formula; case; functional; remark; Bader charge of the In atom [e]; sum of the Bader charges of the ligands [e]; outward movement of the In atom [Å]; shortest bond length between the In atom and the surface [Å]; number of bonds still linking the In atom to the surface
bare bixbyite In2O3(111); "top In atom (originally bonded to 5 O) carrying 3 dmae (the surface has 3 H on its O atoms; dmae = 2-dimethylaminoethoxide), 1.78 nm² cell"; r2SCAN+rVV10; "a state may be metastable; crowded by its periodic images"; 1.97; -1.80; 1.00; 2.15; 3